Calculated properties

At the r2SCAN+rVV10 with HSE06 band edges level, dicopper tin trisulfide (010) (Cc) grown on neodymium scandate (100) (Pnma) (remark: 4f levels left out) shows a valence offset (film less substrate) of 2.67 eV and a conduction offset (film less substrate) of -2.84 eV.
At the r2SCAN+rVV10 level, a film of platinum(111) (Fm-3m) on tantalum nitride (10-10) (P-6m2) shows a work of separation of 2.80 J/m², a shortest distance across of 2.05 Å and a contact potential of 0.291 eV.
According to r2SCAN+rVV10, P63/mmc Zr(10-11) on Fm-3m PbSe(100), fit 3 has a shortest distance across of 2.70 Å and an interface dipole of -0.292 eV.
At the r2SCAN+rVV10 level, a film of Ti₃InN(100) (Pm-3m) on ruthenium(10-10) (P6₃/mmc) shows a work of separation of 5.00 J/m², a shortest distance across of 2.26 Å and a contact potential of -1.18 eV.
According to r2SCAN+rVV10, Cmc21 BaMgF4(010) on P63/mmc LaSeF(10-12) has a work of separation of 1.19 J/m², a shortest distance across of 2.41 Å and an interface dipole of 0.439 eV.
At the r2SCAN+rVV10 with HSE06 band edges level, zinc oxide (11-20) (P6₃mc) grown on gallium phosphide (100) (F-43m) shows a valence offset (film less substrate) of -1.46 eV and a conduction offset (film less substrate) of -1.15 eV.
At the r2SCAN meta-GGA level, GeF₄ (I-43m) shows an electronic permittivity by r2SCAN of 1.93.
At the r2SCAN+rVV10 level, Pnma SrHfO3(001) on Pnma LaInO3(100) shows a work of separation of 2.92 J/m², a shortest distance across of 2.08 Å and an interface dipole of -0.0174 eV.
At the r2SCAN+rVV10 with HSE06 band edges level, Sr₃GeO(010) (Pnma) grown on scandium niobate (010) (P2/c) shows a valence offset (film less substrate) of 4.73 eV and a conduction offset (film less substrate) of 0.250 eV.
At the r2SCAN+rVV10 level, a film of Nb₂Se₉(001) (P-1) on indium phosphide (100) (F-43m) shows a shortest distance across of 2.31 Å.
According to r2SCAN+rVV10, the ruthenium aluminide (110)–polar orthorhombic hafnia-type hafnium oxide (110) interface has a spacing of 2.10 Å.
At the a dielectric-dependent hybrid + SOC level, the β-Ga₂O₃–β-In₀.₅Ga₁.₅O₃ heterointerface, coherently strained to (−201)-oriented β-AlIn₀.₅Ga₀.₅O₃ shows an electron barrier from the first layer into the second of -0.0680 eV, a calculated first layer's gap of 4.87 eV and a calculated second layer's gap of 4.56 eV.
At the r2SCAN with HSE06 band edges level, PbW on amorphous ZrO2 (remark: a learned potential made the glass; doubtful) shows a hole barrier of 3.70 eV.
At the r2SCAN+rVV10 with HSE06 band edges level, P63mc CdBr2(0001) [4H polytype] on Fd-3m Si(110), fit 3 shows a valence offset (film less substrate) of -2.54 eV and a conduction offset (film less substrate) of 0.229 eV.
At the r2SCAN+rVV10 with HSE06 band edges level, a Ti₂InN(0001) (P6₃/mmc)/barium sulfide (100) (Fm-3m) Schottky contact, fit 2 (remark: this method failed a lab check: a barrier's change between two metals on one substrate) shows an electron barrier of -0.0102 eV and a hole barrier of 3.08 eV.
At the r2SCAN+rVV10 with HSE06 band edges level, boron phosphide (110) (F-43m) grown on lead sesquioxide (100) (P2₁/c) shows a valence offset (film less substrate) of 0.854 eV and a conduction offset (film less substrate) of 0.816 eV.